Q: What does LAK on r2SCAN geometries give for an O atom (bonded to 2 In, 1 Ga and 1 Zn; 3.03 Å from the defect) at an O vacancy holding two H (charge 0; as two H on metals; the missing O was bonded to 1 In and 2 Ga; nearest metals Ga at 2.0 Å, Ga at 2.0 Å, In at 2.4 Å, Zn at 2.9 Å and Zn at 3.0 Å) in amorphous InGaZnO4 (remark: such values missed their lab check; a learned potential made the glass)?
A: The oxygen-17 quadrupolar coupling C_Q is 4.34 MHz.